Simulation summary

Task: estimate the r²SCAN shifted to the HSE06 gap result for Ga(SO4)F in C2/c.
Answer: direct absorption onset at α = 1 μm⁻¹ 7.25 eV, theoretical onset–gap separation (E$_{onset}$ − E$_{gap}$) 1.00 eV, direct absorption onset at α = 10 μm⁻¹ 8.16 eV, direct-transition absorption coefficient α(589 nm) 0.00 per μm and limiting efficiency of a 0.5-micrometre-thick solar cell based on the direct absorption spectrum 0.0 %

Task: estimate the r²SCAN shifted to the HSE06 gap result for monoclinic Na$_{2}$HgPdF$_{8}$ in P2/m.
Answer: direct absorption onset at α = 1 μm⁻¹ 4.08 eV, theoretical onset–gap separation (E$_{onset}$ − E$_{gap}$) 0.34 eV, direct absorption onset at α = 10 μm⁻¹ 5.80 eV, direct-transition absorption coefficient α(589 nm) 0.00 per μm and limiting efficiency of a 0.5-micrometre-thick solar cell based on the direct absorption spectrum 0.0 %

Task: estimate the r²SCAN+U shifted to the HSE06 gap result for zircon-type uranous silicate.
Answer: direct absorption onset at α = 1 μm⁻¹ 3.30 eV, theoretical onset–gap separation (E$_{onset}$ − E$_{gap}$) 0.15 eV, direct absorption onset at α = 10 μm⁻¹ 5.55 eV, direct-transition absorption coefficient α(589 nm) 0.00 per μm and limiting efficiency of a 0.5-micrometre-thick solar cell based on the direct absorption spectrum 1.8 %

Task: estimate the r²SCAN shifted to the HSE06 gap result for rhombohedral PrSc(BO$_{3}$)$_{2}$ in R-3 (remark: 4f levels left out).
Answer: direct absorption onset at α = 1 μm⁻¹ 6.45 eV, theoretical onset–gap separation (E$_{onset}$ − E$_{gap}$) 0.02 eV, direct absorption onset at α = 10 μm⁻¹ 6.97 eV, direct-transition absorption coefficient α(589 nm) 0.00 per μm and limiting efficiency of a 0.5-micrometre-thick solar cell based on the direct absorption spectrum 0.0 %

Q: What does r²SCAN shifted to the HSE06 gap + SOC give for Pb2Cu(OH)2Cl3 in I41/acd?
A: The direct absorption onset at α = 1 μm⁻¹ is 3.08 eV, the theoretical onset–gap separation (E$_{onset}$ − E$_{gap}$) is 0.18 eV, the direct absorption onset at α = 10 μm⁻¹ is 3.98 eV, the direct-transition absorption coefficient α(589 nm) is 0.00 per μm and the limiting efficiency of a 0.5-micrometre-thick solar cell based on the direct absorption spectrum is 3.9 %.

Task: estimate the r²SCAN shifted to the HSE06 gap result for orthorhombic BaSrYBiO$_{6}$ in P222.
Answer: direct absorption onset at α = 1 μm⁻¹ 4.12 eV, theoretical onset–gap separation (E$_{onset}$ − E$_{gap}$) 0.40 eV, direct absorption onset at α = 10 μm⁻¹ 4.50 eV, direct-transition absorption coefficient α(589 nm) 0.00 per μm and limiting efficiency of a 0.5-micrometre-thick solar cell based on the direct absorption spectrum 0.0 %

Task: estimate the r²SCAN shifted to the HSE06 gap result for rhombohedral Cs$_{2}$LiGa$_{3}$F$_{12}$ in R-3m.
Answer: direct absorption onset at α = 1 μm⁻¹ 8.29 eV, theoretical onset–gap separation (E$_{onset}$ − E$_{gap}$) 0.25 eV, direct absorption onset at α = 10 μm⁻¹ 9.09 eV, direct-transition absorption coefficient α(589 nm) 0.00 per μm and limiting efficiency of a 0.5-micrometre-thick solar cell based on the direct absorption spectrum 0.0 %

Task: estimate the r²SCAN+rVV10 shifted to the HSE06 gap result for trigonal NaMgSbCl$_{6}$ in P-31c.
Answer: direct absorption onset at α = 1 μm⁻¹ 4.35 eV, theoretical onset–gap separation (E$_{onset}$ − E$_{gap}$) 0.11 eV, direct absorption onset at α = 10 μm⁻¹ 4.40 eV, direct-transition absorption coefficient α(589 nm) 0.00 per μm and limiting efficiency of a 0.5-micrometre-thick solar cell based on the direct absorption spectrum 0.0 %

Task: estimate the r²SCAN shifted to the HSE06 gap result for Sr2ZrTiO6 in P4mm.
Answer: direct absorption onset at α = 1 μm⁻¹ 4.07 eV, theoretical onset–gap separation (E$_{onset}$ − E$_{gap}$) 0.61 eV, direct absorption onset at α = 10 μm⁻¹ 4.96 eV, direct-transition absorption coefficient α(589 nm) 0.00 per μm and limiting efficiency of a 0.5-micrometre-thick solar cell based on the direct absorption spectrum 0.0 %

Task: estimate the r²SCAN+rVV10 shifted to the HSE06 gap result for C8H15Cl3HgN2 in Cc.
Answer: direct absorption onset at α = 1 μm⁻¹ 4.49 eV, theoretical onset–gap separation (E$_{onset}$ − E$_{gap}$) 0.02 eV, direct absorption onset at α = 10 μm⁻¹ 4.85 eV, direct-transition absorption coefficient α(589 nm) 0.00 per μm and limiting efficiency of a 0.5-micrometre-thick solar cell based on the direct absorption spectrum 0.0 %

Task: estimate the r²SCAN shifted to the HSE06 gap result for FrGdO2 in P63/mmc.
Answer: direct absorption onset at α = 1 μm⁻¹ 4.22 eV, theoretical onset–gap separation (E$_{onset}$ − E$_{gap}$) 0.26 eV, direct absorption onset at α = 10 μm⁻¹ 5.18 eV, direct-transition absorption coefficient α(589 nm) 0.00 per μm and limiting efficiency of a 0.5-micrometre-thick solar cell based on the direct absorption spectrum 0.0 %

Q: What does r²SCAN shifted to the HSE06 gap give for tetragonal erbium digermanate in P4$_{1}$2$_{1}$2 (remark: 4f levels left out)?
A: The direct absorption onset at α = 1 μm⁻¹ is 5.81 eV, the theoretical onset–gap separation (E$_{onset}$ − E$_{gap}$) is 0.04 eV, the direct absorption onset at α = 10 μm⁻¹ is 6.68 eV, the direct-transition absorption coefficient α(589 nm) is 0.00 per μm and the limiting efficiency of a 0.5-micrometre-thick solar cell based on the direct absorption spectrum is 0.0 %.

Task: estimate the r²SCAN shifted to the HSE06 gap result for rhombohedral Tl$_{2}$Hg(SeO$_{3}$)$_{2}$ in R-3m.
Answer: direct absorption onset at α = 1 μm⁻¹ 3.50 eV, theoretical onset–gap separation (E$_{onset}$ − E$_{gap}$) 0.21 eV, direct absorption onset at α = 10 μm⁻¹ 4.50 eV, direct-transition absorption coefficient α(589 nm) 0.00 per μm and limiting efficiency of a 0.5-micrometre-thick solar cell based on the direct absorption spectrum 1.2 %

Q: What does r²SCAN shifted to the HSE06 gap give for rhombohedral Ca$_{3}$La$_{4}$O$_{9}$ in R3?
A: The direct absorption onset at α = 1 μm⁻¹ is 5.41 eV, the theoretical onset–gap separation (E$_{onset}$ − E$_{gap}$) is 0.49 eV, the direct absorption onset at α = 10 μm⁻¹ is 6.03 eV, the direct-transition absorption coefficient α(589 nm) is 0.00 per μm and the limiting efficiency of a 0.5-micrometre-thick solar cell based on the direct absorption spectrum is 0.0 %.

Task: estimate the r²SCAN+rVV10 shifted to the HSE06 gap result for trigonal CsPbInBr$_{6}$ in P312.
Answer: direct absorption onset at α = 1 μm⁻¹ 3.77 eV, theoretical onset–gap separation (E$_{onset}$ − E$_{gap}$) 0.24 eV, direct absorption onset at α = 10 μm⁻¹ 4.70 eV, direct-transition absorption coefficient α(589 nm) 0.00 per μm and limiting efficiency of a 0.5-micrometre-thick solar cell based on the direct absorption spectrum 0.2 %

Task: estimate the r²SCAN shifted to the HSE06 gap result for alpha-aluminum trihydride.
Answer: direct absorption onset at α = 1 μm⁻¹ 5.32 eV, theoretical onset–gap separation (E$_{onset}$ − E$_{gap}$) 1.87 eV, direct absorption onset at α = 10 μm⁻¹ 5.92 eV, direct-transition absorption coefficient α(589 nm) 0.00 per μm and limiting efficiency of a 0.5-micrometre-thick solar cell based on the direct absorption spectrum 0.0 %